Calculated properties

CoPdNi (space group P3m1), neutral Pd vacancy, 27-atom cell, from the pure elements; PET-OMat-S (machine-learned potential); formation energy E_f 1.25 eV
Br2ClCsPb (space group P4/mmm); r2SCAN+D3(BJ) (remark: doubtful: the cell and its end members may not have kept one structure); energy relative to the composition-weighted average of CsPbCl3 and CsPbBr3 in their Pm-3m forms 1.109 meV/atom